| Crystal | Symmetry | Functional | Result |
|---|---|---|---|
| inverse Heusler RuFe$_2$Ge | - | hybrid DFT (HSE06) | calculated band gap 0.00 eV |
| Pb2CdPuO6 | C2/m | r2SCAN+U | number of electrons in occupied 6s states per Pb atom 1.8; Pb 6s-band center vs. VBM (occupied states) -5.38 eV; number of electrons in occupied 6p states per Pb atom 0.9; Pb 6p-band center vs. VBM (occupied states) -2.64 eV; number of electrons in occupied 4d states per Cd atom 9.9; Cd 4d-band center vs. VBM (occupied states) -6.76 eV |
| Ba2CuAlF9 | P21 | DFT (r2SCAN) | magnetic moment at the Cu site 0.77 μ_B |
| ZnAuLa | No. 62 | DFT (r2SCAN) | V$_{zz}$(La) 4.49 ×10²¹ V/m²; EFG asymmetry parameter η at the La site 0.53; magnitude of the La quadrupole coupling constant 22.4 MHz; frequency of the uppermost La NQR line 4.66 MHz; V$_{zz}$(Zn) 6.55 ×10²¹ V/m²; EFG asymmetry parameter η at the Zn site 0.00 |
| NpBeBaS$_4$ | No. 11 | DFT (r2SCAN) | closest Be–S contact distance 2.08 angstrom; closest Np–S contact distance 2.67 angstrom; closest Ba–S contact distance 3.07 angstrom |
| glaserite-type V$_2$LuK$_3$O$_8$ | - | DFT (r2SCAN) | V$_{zz}$(Lu) -5.17 ×10²¹ V/m²; EFG asymmetry parameter η at the Lu site 0.00; magnitude of the Lu quadrupole coupling constant 436 MHz; frequency of the uppermost Lu NQR line 93.4 MHz; V$_{zz}$(V) -2.75 ×10²¹ V/m²; EFG asymmetry parameter η at the V site 0.00 |
| InZnRbCl$_6$ | No. 163 | r2SCAN+rVV10 | number of electrons in occupied 4p states per Rb atom 6.0; Rb 4p-band center vs. VBM (occupied states) -8.29 eV; number of electrons in occupied 3d states per Zn atom 10; Zn 3d-band center vs. VBM (occupied states) -4.61 eV; number of electrons in occupied 5s states per In atom 0.8; In 5s-band center vs. VBM (occupied states) -5.97 eV |
| MoCa$_6$O$_8$ | No. 139 | r2SCAN+U | mean net atomic charge of Ca from Bader analysis 1.54 e; mean net atomic charge of Mo from Bader analysis 2.24 e; mean net atomic charge of O from Bader analysis -1.44 e |
| ZnPd$_2$Sc$_2$ | No. 71 | DFT (r2SCAN) | C44 17.4 GPa; C55 25.7 GPa; C66 49.7 GPa |
| In$_2$Pd$_3$Ti | No. 123 | DFT (r2SCAN) | imaginary part of the dielectric constant due to interband transitions at 3 eV 12; imaginary part of the dielectric constant due to interband transitions at 5 eV 9.1 |
| Y3Cu2Ag3 | P-62m | DFT (r2SCAN) | C11 113 GPa; C12 62.2 GPa; C13 59.4 GPa; C33 94.2 GPa; C44 29.1 GPa |
| AgLiS | No. 70 | DFT (r2SCAN) | closest Ag–S contact distance 2.38 angstrom; closest Li–S contact distance 2.49 angstrom |
| Al$_5$Rh$_6$Ni | No. 65 | DFT (r2SCAN) | closest Rh–Al contact distance 2.54 angstrom; closest Ni–Rh contact distance 2.58 angstrom |
| CsZnF$_3$ (cesium trifluorozincate) | No. 194 | DFT (r2SCAN) | number of electrons in occupied 5p states per Cs atom 6.0; Cs 5p-band center vs. VBM (occupied states) -5.05 eV; number of electrons in occupied 3d states per Zn atom 10; Zn 3d-band center vs. VBM (occupied states) -2.88 eV; number of electrons in occupied 2p states per F atom 5.8; F 2p-band center vs. VBM (occupied states) -1.94 eV |
| Eu2O2(CO3) | Cmcm | DFT (r2SCAN) | electron effective mass 11.00 m₀ |
| Cr$_6$YS$_8$ | No. 148 | DFT (r2SCAN) | shear modulus G 35.5 GPa; Young's modulus (Y) 90.8 GPa; Poisson ratio (ν) 0.28; calculated density 4.07 g/cm3; K 65.4 GPa; universal elastic anisotropy (A$_U$) 1.4 |
| RuFeHfSc | No. 99 | DFT (r2SCAN) | atomic volume 16.4 Å³/atom |
| USnS4 | C2/m | hybrid DFT (HSE06) | calculated minimum vertical gap between the valence and conduction bands 1.05 eV; calculated energy gap including spin-orbit interaction 0.56 eV; calculated SOC-corrected minimum direct gap 0.78 eV |
| FeYb$_2$C$_4$ | No. 72 | DFT (r2SCAN) | mean net atomic charge of Yb from Bader analysis 1.63 e; mean net atomic charge of Fe from Bader analysis 0.73 e; mean net atomic charge of C from Bader analysis -1.00 e |
| Fe$_3$Na$_7$O$_8$ | No. 2 | r2SCAN+U | electron effective mass 0.65 m₀ |
| RhTi$_3$C | No. 63 | DFT (r2SCAN) | bulk modulus B$_0$ 186 GPa |
| Zn$_3$La$_2$Ge$_4$ | No. 64 | DFT (r2SCAN) | bare plasma frequency ω$_{pl}$ 3.86 eV; root-mean-square Fermi velocity 5.62 ×10⁵ m/s; figure of merit ρ$_{0λ}$ 20.2 ×10⁻¹⁶ Ω m²; min. plasma freq. 2.48 eV; ω$_p$,max 5.25 eV; ρλ product along the best axis 11.7 ×10⁻¹⁶ Ω m² |
| WVTi | No. 74 | DFT (r2SCAN) | bulk modulus B$_0$ 193 GPa |
| ZrSb | No. 63 | DFT (r2SCAN) | Zr 4d projected DOS at the Fermi level (states/eV per Zr atom) 1.02; Sb 5s projected DOS at the Fermi level (states/eV per Sb atom) 0.010; Sb 5p projected DOS at the Fermi level (states/eV per Sb atom) 0.17 |